Calculated properties

[r²SCAN] YPd₄ (No. 74): Fermi-level density of states = 0.51 per eV per atom
[r²SCAN] Mg₃CoPd₁₂ (No. 123): Fermi-level density of states = 0.94 per eV per atom